First-principles data

1. α-cristobalite SiO2(101) with 4.9 single silanols per nm², band of the O-H stretch of weakly hydrogen-bonded OH bonded to Hf and Si (one mode per cell) at the reacting site after the step O-HfCl3* + H2S → O-HfCl2(SH)* + HCl (earlier: HfCl4 binds at O-H and loses Cl as HCl), 1.6 nm² cell: r2SCAN+rVV10 (remark: the product may have lower forms) mean length of the stretching bonds 0.975 Å, Cartesian force constant between the bond's two atoms (along the bond) 44.1 eV/Å², hydrogen-bond length from H to O 2.31 Å
2. Si(100)-(2×1), with one NH2 and one H on each dimer, and every NH2 on the same side of the row, band of the Si-H stretch of SiH bonded to three Si (3 modes per cell) at the reacting site before the step N-H* + HfCl4 → N-HfCl3* + HCl, 1.2 nm² cell: rev-vdW-DF2 mean length of the stretching bonds 1.511 Å